{"formula": "CeAgCd₂", "sg": "Fm3̄m", "case": "neutral silver antisite on the cadmium site, 32-atom supercell", "xc": "DFT (PBEsol)", "average outward movement of the atoms coordinating the defect site [Å]": -0.031, "maximum host-atom displacement [Å]": 0.060}
{"formula": "Ca5MgS6", "sg": "C2/m", "xc": "r2SCAN+D3(BJ)", "remark": "doubtful: it includes the strain energy of another functional's geometry", "formation energy per atom [eV atom⁻¹]": -2.39}